Crystal & Symmetry & System & Functional & Result \\
\hline
tetragonal Ti4IrAu & P4/mmm & - & r2SCAN+SOC & E_form -0.59 eV per atom \\
cubic Ti4O & Pm-3m & - & r2SCAN+rVV10 & D(E) averaged from about 0.2 eV below to about 0.2 eV above E_F 0.690 states/eV per atom \\
rhombohedral RbYSeTe & R3m & - & DFT-PBEsol & θ_D from elastic constants 214.6 K \\
CuAu-I-type MnPd & - & +3% strain along the [001] axis, no transverse cell relaxation & PBEsol+DMFT & maximum long-time d-shell magnetic moment in the paramagnetic phase 3.999 μB; max. instantaneous d moment 4.078 μB \\
tetragonal Rb2SeCl4Br2 & I4/mmm & - & PBEsol+D3(BJ)-ATM & cell volume per atom 27.2 Å^3/atom \\
MgSe2 & Pnnm & on the lattice of MgTe2 & HISS+SOC & calculated band gap 1.89 eV \\
Mo2Co3Cu & P-6m2 & - & AM05 & calculated band gap 0.00 eV \\
FeSi-type PtAl & - & uniaxial [111] strain of +1.2% & DFT (LDA) & D(E) averaged from about 0.2 eV below to about 0.2 eV above E_F 0.210 states/eV per atom \\
Mn5Co & P-62m & - & DFT-PBEsol & E_form -0.06 eV per atom \\
rhombohedral In4GaP3Sb2 & R3m & biaxially strained by +1.6% in the (11-20) plane, cell otherwise fixed & DFT-r2SCAN & total energy per atom referenced to zero strain 5.879 meV per atom; average of the two in-plane principal stresses (tension taken as positive) 2.025 GPa \\
rhombohedral Na3VH6 & R-3 & - & DFT-r2SCAN & largest local magnetic moment (spin contribution) 1.396 μB \\
Ta3Rh5 & Cmmm & -1.6% biaxial strain in the (001) plane & MACE-MPA-0 (machine-learned potential) & total energy per atom referenced to zero strain 7.091 meV per atom; average of the two in-plane principal stresses (tension taken as positive) -4.736 GPa \\
trigonal H2Hg2O3 & P-3m1 & same cell size and shape as H2Cd2O3 & vdW-DF-cx & D(E) averaged from about 0.2 eV below to about 0.2 eV above E_F 0.232 states/eV per atom \\
orthorhombic TiMo2B4 & Immm & - & DFT-PBEsol & cell volume per atom 9.4 Å^3/atom \\
tetragonal Pb3SnSeTe3 & P4/mmm & - & PET-OMat-S (machine-learned potential) & E_form -0.41 eV per atom \\
monoclinic Pd5Ge & C2/m & - & DFT-HSE06 & E_form -0.42 eV per atom \\